Simulation summary

| Crystal | Theory | Result |
|---|---|---|
| gaseous BiH2Me | PBE0-D3(BJ) | Bi-H bond length (central atom to ligand) 1.789 Å; Bi-C bond length (central atom to ligand) 2.255 Å; IAO charge on the central Bi 0.43 e; Bader charge of the central Bi atom 0.87 e |
| gaseous BiH2(iPr) | PBE0-D3(BJ) | Bi-H bond length (central atom to ligand) 1.789 Å; Bi-C bond length (central atom to ligand) 2.280 Å; IAO charge on the central Bi 0.38 e; Bader charge of the central Bi atom 0.83 e |
| gaseous BiH2(SiH3) | PBE0-D3(BJ) | Bi-H bond length (central atom to ligand) 1.786 Å; Bi-Si bond length (central atom to ligand) 2.657 Å; IAO charge on the central Bi 0.19 e; Bader charge of the central Bi atom 0.54 e |
| gaseous BiH2(OMe) | PBE0-D3(BJ) | Bi-H bond length (central atom to ligand) 1.802 Å; Bi-O bond length (central atom to ligand) 2.064 Å; IAO charge on the central Bi 0.73 e; Bader charge of the central Bi atom 1.20 e |